DFT results

| formula | space group | system | functional | remark | total energy with respect to the Cm configuration with 58% unlike-atom pairs [meV/atom] |
|---|---|---|---|---|---|
| monoclinic Hf$_{4}$Se$_{3}$S$_{5}$ | Cm, No. 8 | Cm order with 50% unlike pairs | PBEsol+D3(BJ) | - | -0.209 |
| monoclinic cadmium zinc oxide CdZnO$_{2}$ | Cm, No. 8 | Cm order with 50% unlike pairs | DFT (r2SCAN) | - | 24.46 |
| Mg2Zn2S3Se | P1 | P1 order with 67% unlike pairs | B3LYP | doubtful: it includes the strain energy of another functional's geometry | 11.04 |
| monoclinic magnesium zinc telluride MgZnTe$_{2}$ | Pm, No. 6 | - | DFT (PBE) | - | 3.604 |
| rhombohedral cesium rubidium oxide Cs$_{3}$Rb$_{5}$O$_{4}$ | R3m, No. 160 | - | DFT (r2SCAN) | doubtful: it includes the strain energy of another functional's geometry | -0.622 |